Computed values

compound & symmetry & case & method & result \\
\hline
CaMgTe2O8 & P-3m1 & - & PBEsol & conduction-band effective mass 0.39 m_e \\
HfTiS4 & Imma & - & SG4 & computed electronic band gap 0.00 eV \\
CaTiIr2Ge & I-4m2 & - & HSE06 & average DOS within approximately ±0.2 eV of the Fermi level 0.470 states/eV per atom \\
ScRu$_4$Sn$_6$ & I-42m & (001) slab, d$_{slab}$ = 9.8 Å & HSE06 & average DOS within approximately ±0.2 eV of the Fermi level 0.425 states/eV per atom \\
CrIr$_4$ & - & (110)-oriented slab, approximately 8 Å thick, {210} in cubic notation & PBEsol & work function φ 5.08 eV \\
HfZr$_5$N$_5$ & C2/m & - & PET-OMat-S (machine-learned potential) & B$_0$ 214 GPa \\
MgCdTe$_2$ & R3m & (11-20) slab, d$_{slab}$ = 4.6 Å & HSE12 & computed electronic band gap 3.42 eV \\
RhSn$_4$ & I4$_1$/acd & (001) slab, d$_{slab}$ = 5.8 Å & PET-MAD-S 1.6 (machine-learned potential) & surface energy 0.54 J/m2 \\
SrPtAl$_2$ & R-3m & - & PBEsol & ΔE$_f$ -0.71 eV atom⁻¹ \\
Y4SiGeS2 & I-4m2 & - & PBEsol & lowest optical phonon frequency at Γ (imaginary shown as negative) 98.27 cm-1 \\
Ti$_3$Sn & Pm-3m & point defect Pt$_{Sn}$, with 25% platinum & PBEsol & average DOS within approximately ±0.4 eV of the Fermi level 1.325 states/eV per atom \\
Ag2SnTe3 & Cmc21 & - & HSE06 & ΔE$_f$ -0.22 eV atom⁻¹ \\